{"formula": "tetragonal GaPt5Ti", "sg": "P4/mmm, #123", "xc": "r²SCAN", "reflectance at 450 nm [%]": 68, "reflectance at 550 nm [%]": 64, "reflectance at 633 nm [%]": 59, "reflectance at 650 nm [%]": 60}
{"formula": "trigonal Ti8C3N3S2", "sg": "P-3m1, #164", "xc": "r²SCAN", "reflectance at 450 nm [%]": 40, "reflectance at 550 nm [%]": 48, "reflectance at 633 nm [%]": 62, "reflectance at 650 nm [%]": 63}
{"formula": "rhombohedral dicobalt triselenide", "sg": "R-3c, #167", "xc": "r²SCAN", "reflectance at 450 nm [%]": 50, "reflectance at 550 nm [%]": 50, "reflectance at 633 nm [%]": 52, "reflectance at 650 nm [%]": 51}
{"formula": "LaPdZn2In", "sg": "Imm2", "xc": "r²SCAN", "reflectance at 450 nm [%]": 48, "reflectance at 550 nm [%]": 57, "reflectance at 633 nm [%]": 54, "reflectance at 650 nm [%]": 55}
{"formula": "tetragonal Al5HfSc4", "sg": "P4/mmm, #123", "xc": "r²SCAN", "reflectance at 450 nm [%]": 48, "reflectance at 550 nm [%]": 50, "reflectance at 633 nm [%]": 53, "reflectance at 650 nm [%]": 53}
{"formula": "tetragonal TiMgSc2", "sg": "P4/mmm, #123", "xc": "r²SCAN", "reflectance at 450 nm [%]": 52, "reflectance at 550 nm [%]": 56, "reflectance at 633 nm [%]": 58, "reflectance at 650 nm [%]": 57}
{"formula": "monoclinic YLa2CaS4", "sg": "P2/m, #10", "xc": "r²SCAN", "reflectance at 450 nm [%]": 13, "reflectance at 550 nm [%]": 22, "reflectance at 633 nm [%]": 41, "reflectance at 650 nm [%]": 49}
{"formula": "WPt6Cu", "sg": "P4/mmm", "xc": "r²SCAN", "reflectance at 450 nm [%]": 66, "reflectance at 550 nm [%]": 70, "reflectance at 633 nm [%]": 71, "reflectance at 650 nm [%]": 71}